DFT results

According to r2SCAN meta-GGA, Sr2AgAuP2 (P-6m2) has a volume per atom of 23.2 A^3/atom.
At the r2SCAN meta-GGA level, Rh2GdSi2 (#139) shows a volume per atom of 16.4 A^3/atom.
At the r2SCAN meta-GGA level, YSrLiS3 (#12) shows a volume per atom of 22.6 A^3/atom.
At the r2SCAN+U level, Bi6NpO12 (R-3) shows a volume per atom of 16.3 A^3/atom.
At the r2SCAN meta-GGA level, Pt3BaGeSi (#63) shows a volume per atom of 22.3 A^3/atom.
According to r2SCAN+rVV10, RhBa4I3 (#13) has a volume per atom of 42.0 A^3/atom.
At the r2SCAN+rVV10 level, SnCe4Se3 (#139) shows a volume per atom of 29.0 A^3/atom.
According to r2SCAN+U+rVV10, CrIn2Cl2F2 (#2) has a volume per atom of 21.3 A^3/atom.
At the r2SCAN meta-GGA level, ScFr2F5 (#123) shows a volume per atom of 24.3 A^3/atom.
At the r2SCAN meta-GGA level, Pd4CaBa2Ge3 (#115) shows a volume per atom of 22.2 A^3/atom.
According to r2SCAN+rVV10, Bi4Pd3Ce3 (#220) has a volume per atom of 25.3 A^3/atom.
According to r2SCAN meta-GGA, Ce3ZnAlS7 (P63) has a volume per atom of 22.8 A^3/atom.
According to r2SCAN meta-GGA, AlGa2Ca (#63) has a volume per atom of 20.1 A^3/atom.
According to r2SCAN meta-GGA, AlYb2PbF9 (#2) has a volume per atom of 14.2 A^3/atom.
According to r2SCAN meta-GGA, Ta2Nb5Pd (I4/mmm) has a volume per atom of 17.5 A^3/atom.
According to r2SCAN meta-GGA, GaPdIrSc (#216) has a volume per atom of 15.5 A^3/atom.